PBEsol+DMFT gives Ru2Cu in No. 139 a largest lasting moment of a d shell in the paramagnet of 0.140 μB, a largest instantaneous moment of a d shell of 1.595 μB and a mass enhancement of the quasiparticles of 1.228.
PBEsol+DMFT gives ZnFeSb in P4/nmm a largest lasting moment of a d shell in the paramagnet of 0.538 μB, a largest instantaneous moment of a d shell of 1.789 μB and a mass enhancement of the quasiparticles of 1.601.
PBEsol+DMFT predicts that Nb3AsN in Pm-3m has a largest lasting moment of a d shell in the paramagnet of 0.052 μB, a largest instantaneous moment of a d shell of 1.672 μB and a mass enhancement of the quasiparticles of 1.101.
PBEsol+DMFT gives Ti6InSn in P-6m2 a largest lasting moment of a d shell in the paramagnet of 0.234 μB, a largest instantaneous moment of a d shell of 1.690 μB and a mass enhancement of the quasiparticles of 1.263.
PBEsol+DMFT predicts that Ni4AuSn3 in No. 123 (constrained to the Ni4AuGa3 lattice) has a largest lasting moment of a d shell in the paramagnet of 0.023 μB, a largest instantaneous moment of a d shell of 0.880 μB and a mass enhancement of the quasiparticles of 1.113.
PBEsol+DMFT gives Nb4InB2P in P-6m2 a largest lasting moment of a d shell in the paramagnet of 0.080 μB, a largest instantaneous moment of a d shell of 1.701 μB and a mass enhancement of the quasiparticles of 1.084.
PBEsol+DMFT predicts that ordered Zr0.5Ti0.5O in No. 150 has a largest lasting moment of a d shell in the paramagnet of 0.047 μB, a largest instantaneous moment of a d shell of 1.463 μB and a mass enhancement of the quasiparticles of 1.176.
PBEsol+DMFT predicts that ordered TaW0.5Mo0.5 in No. 99 has a largest lasting moment of a d shell in the paramagnet of 0.066 μB, a largest instantaneous moment of a d shell of 1.720 μB and a mass enhancement of the quasiparticles of 1.018.
PBEsol+DMFT gives HfZrMoNi in P4mm a largest lasting moment of a d shell in the paramagnet of 0.115 μB, a largest instantaneous moment of a d shell of 1.725 μB and a mass enhancement of the quasiparticles of 1.120.
PBEsol+DMFT predicts that TiPtAl2 in Fm-3m has a largest lasting moment of a d shell in the paramagnet of 1.498 μB and a largest instantaneous moment of a d shell of 2.123 μB.
PBEsol+DMFT predicts that Sc4TiN4 in No. 87 has a largest lasting moment of a d shell in the paramagnet of 0.163 μB, a largest instantaneous moment of a d shell of 1.442 μB and a mass enhancement of the quasiparticles of 1.103.
PBEsol+DMFT predicts that ZrPdSn in P63mc has a largest lasting moment of a d shell in the paramagnet of 0.005 μB, a largest instantaneous moment of a d shell of 0.769 μB and a mass enhancement of the quasiparticles of 1.008.